We ran mBJ on Mg4Zn2S4TeSe [Cm, No. 8] (+4.5% [001]/[010] shear strain) and found that its theoretical minimum direct band gap is 3.795 eV. We ran hybrid DFT (HSE06) on AgCu2AuSn2 intermetallic [I4mm, No. 107] and found that its theoretical bandgap energy is 0.0 eV. We ran hybrid DFT (HSE06) on ScGa2Al2N5 [R3m] (-1% biaxial strain in the (0001) plane) and found that its mean atomic volume is 11 Å³ per atom. We ran MACE-MPA-0 (machine-learned potential) on potassium lithium platinum oxide (K2Li2PtO4) [C2/m, No. 12] (uniaxial [001] strain of +1%, laterally clamped) and found that its lowest ω_opt(Γ) (< 0 if imaginary) is 67.34 cm-1. When ScHfNi intermetallic [P4/nmm, No. 129] is calculated with PBEsol+DMFT, the maximum long-time d-shell magnetic moment in the paramagnetic phase is 0.041 μB, the largest instantaneous d-shell magnetic moment is 1.046 μB and the effective mass enhancement is 1.036. We ran r2SCAN+D4 on As2SSe2 [R-3m, No. 166] and found that its mean atomic volume is 22 Å³ per atom. When Zr3Ti6CN2 [C2/m, No. 12] is calculated with hybrid DFT (HSE06), the lowest ω_opt(Γ) (< 0 if imaginary) is 122.5 cm-1. When Ba2IrO4 [I4/mmm] (+1% biaxial strain in the (110) plane, other dimensions held) is calculated with LAK, the average DOS within approximately ±0.2 eV of the Fermi level is 0.520 states/eV per atom. We ran MACE-MPA-0 (machine-learned potential) on lanthanum indium germanide (LaInGe2) [P-3m1, No. 164] and found that its C44 is 18.95 GPa, its Γ-point frequency of the computational cell's topmost phonon branch is 174.1 cm-1, its Poisson's ratio (Hill) is 0.351, its v_L (polycrystal) is 3.586 km s⁻¹, its S-wave velocity of the polycrystalline material is 1.716 km s⁻¹ and its Debye temperature (elastic) is 195.2 K. We ran HSE06+D3 on Mg2Ga2S3Te2 [P-3m1, No. 164] (with the lattice vectors of Mg2Al2S3Te2) and found that its average nearest-neighbor distance is 2.427 angstrom and its average distance from the Ga site to its first coordination shell is 2.187 angstrom. When lanthanum indium fluoride (LaInF6) [Fm-3m, No. 225] (+2% biaxial strain in (001), no Poisson relaxation) is calculated with DFT (r2SCAN) (remark: without LO-TO splitting), the top zone-centre optical mode is 555 cm-1. We ran PET-OMAD-S (machine-learned potential) on Zr8CuRuRh2 intermetallic [I4/mmm, No. 139] and found that its B_0 is 127 GPa. We ran PET-OMAD-S (machine-learned potential) on NiAs-type PtSn [P6_3/mmc, No. 194] and found that its lowest ω_opt(Γ) (< 0 if imaginary) is 79.75 cm-1. When calcium iron oxide (Ca2FeO3) [Immm, No. 71] is calculated with r2SCAN+rVV10 (remark: not the ground state), the net magnetization is 0.0 μ_B/atom. When TaRuIrCo intermetallic [Pmmm, No. 47] is calculated with DFT (r2SCAN), the room-temperature resistivity is 13 uOhm cm. When L12 Pt3Ag [Pm-3m] is calculated with vdW-DF3-opt2, the theoretical bandgap energy is 0.0 eV. We ran PBEsol+SOC on NaIBr6 [R-3] and found that its m_e* is 3.97 m_0. When CuGeP2 [I-42d, No. 122] is calculated with DFT (r2SCAN), the heat of formation is -0.1 eV atom⁻¹. When Y4Co4Si3Ge [I4mm, No. 107] is calculated with PET-OMat-S (machine-learned potential), the heat of formation is -0.7 eV atom⁻¹. When Al5P2As3 [C2] is calculated with SevenNet-0 (machine-learned potential), the mean atomic volume is 22 Å³ per atom. When KLiCu2Br4 [I222] (-0.5% uniaxial strain along [010]) is calculated with hybrid DFT (HSE06), the mean atomic volume is 29 Å³ per atom. When Mg4Te3S [Cm, No. 8] is calculated with hybrid DFT (HSE06), the min. Te–1NN distance is 2.742 angstrom and the longest Te–neighbour distance in the first coordination sphere is 2.829 angstrom. We ran hybrid DFT (HSE06) on Nb4AsP3 [Pmm2, No. 25] (-4.5% (001) biaxial strain) and found that its theoretical bandgap energy is 0.0 eV. When SrRhGeSi2 [I4mm, No. 107] is calculated with DFT (r2SCAN), the room-temperature resistivity is 37 uOhm cm. We ran r2SCAN-L on barium calcium lithium phosphide (BaCaLi2P2) [P-3m1, No. 164] and found that its heat of formation is -1.1 eV atom⁻¹. We ran PBE0 on HfRuAl2 intermetallic [I-4m2, No. 119] (remark: doubtful) and found that its theoretical bandgap energy is 1.1 eV. We ran HLE17 on AlB2-type vanadium diboride [P6/mmm, No. 191] and found that its average DOS within approximately ±0.2 eV of the Fermi level is 0.429 states/eV per atom and its average v_F is 4.307 10⁵ m/s. When CaSb2HfO6 [R3, No. 146] is calculated with DFT (r2SCAN) (remark: doubtful; without LO-TO splitting), the top zone-centre optical mode is 734 cm-1. We ran hybrid DFT (HSE06) on indium lead antimonide (InPbSb) [P6_3mc, No. 186] and found that its lowest ω_opt(Γ) (< 0 if imaginary) is 29.12 cm-1. We ran PBEsol+DMFT on IrPtNi2Si2 [P4mm] and found that its maximum long-time d-shell magnetic moment in the paramagnetic phase is 0.043 μB, its largest instantaneous d-shell magnetic moment is 0.964 μB and its effective mass enhancement is 1.152. When La2SeF2Cl2 [R-3m, No. 166] (uniaxial strain ∥ [1-100]: -2.4%) is calculated with DD-r2SCANH+SOC, the theoretical bandgap energy is 4.5 eV. We ran DFT (PBEsol) on VPdGeSi [Pmn2_1, No. 31] and found that its B_0 is 160 GPa.